First-principles data

Formula & Case & Method & Remark & Result \\
\hline
reaction in which H$_{2}$O$_{2}$ in water oxidizes the aluminum–nitrogen bond of the AlN model cluster Al(OH)$_{2}$(H$_{2}$O)-NH$_{2}$ & multistep oxidation in 1 M etchant with 3 extra explicit solvent waters & ωB97M-V/SMD//B3LYP-D4 & this method missed its lab check; probably too high, as this functional overestimates saddles with a long O-O bond; includes the metal's uptake of water; the metal may hold too few waters & electronic energy of the second transition state relative to the separated reactants, N-O forms, Al-N breaks, O-O breaks and H transfer 97.5 kJ/mol \\
Ti–N bond cleavage in Ti(OH)$_{3}$-NHTi(OH)$_{3}$ (a cluster model of an oxidized titanium nitride surface) by HCl in aqueous solution & 3 more waters included explicitly, 1 mol dm⁻³ etchant with its components already associated, metal first takes up the new ligand & ωB97M-V/SMD//B3LYP-D4 & this method missed its lab check; no saddle was found, so a constrained structure stands in for it; includes the metal's uptake of water; the metal may hold too few waters; forms with a further bridge, which can be much lower, were left out & TS2 electronic energy (Ti-N bond breaks, vs. free reactants) -106.2 kJ/mol \\